DFT results

hexagonal Fe6CSi2 (space group P-62m), As(Si), 1 in 6 by PBEsol+DMFT → max. long-lived d moment (PM state) 1.484 μ_B, maximum short-time (τ = 0) d-shell moment 2.120 μ_B
orthorhombic potassium metaniobate (space group Amm2), Re(Nb), 1 in 6 by r2SCAN+D3(BJ)-ATM (remark: doubtful: it includes the strain energy of another functional's geometry) → substitutional energy 4.86 eV
(110)-oriented tetragonal RbK2H2F surface (space group I4/mmm), 11.2 Å film by LDA (remark: doubtful) → calculated smallest valence-to-conduction band gap at the same k-point 3.647 eV
triclinic Sb2SSeTe (space group P1), neutral Vac(Te) (site 1 of 3), 30-atom cell, from the pure elements by HSE06+D3(BJ) (remark: doubtful: it includes the strain energy of another functional's geometry) → formation energy E_f 1.18 eV
(010)-oriented monoclinic BaSr4Ca8 surface (space group C2/m), 8.5 Å film by r²SCAN → surface formation energy 0.41 J/m2
monoclinic FeAsO4 (space group P21/c), Co substituting for Fe, 1 in 8 by PBEsol (remark: not the ground state) → net spin magnetization integrated over the cell 39 μ_B, maximum local spin moment 3.788 μ_B
Zr2Rh2Ag (space group P4/mbm), Ti substituting for Zr, 1 in 12 by HSE06 → substitutional energy 0.35 eV
orthorhombic In5P3S3 (space group Pmm2) by sX-LDA → strong optical absorption onset E_onset at 10 μm⁻¹ 2.790 eV, reflectance at 589 nm 25.62 %, RI at 589 nm 3.031, optical constant k at λ = 589 nm 0.227, RI at 193 nm 1.851, optical constant k at λ = 193 nm 2.091